DFT results

At the r2SCAN level, (V_O + F) near the interface of amorphous SiO2 with overlying orthorhombic Hf0.5Zr0.5O2(100) (5.9 Å into the orthorhombic Hf0.5Zr0.5O2 from interface 1) (remark: one site in one model; the same calculation in HSE06 missed its lab check) shows a (+1/0) charge transition level above the VBM of orthorhombic Hf0.5Zr0.5O2 of 4.33 eV. At the TASK level, V_O near the interface of orthorhombic Hf0.5Zr0.5O2 with its (100) face on amorphous Al2O3 (3.4 Å into the amorphous Al2O3 from interface 1, at a site bonded to 3 Al) (remark: one site in one model; a metastable level in HSE06; the defect moves or rebonds away from this site; a lower structure may be missing; the same calculation in HSE06 missed its lab check) shows a (+2/+1) charge transition level above the VBM of orthorhombic Hf0.5Zr0.5O2 of 4.94 eV.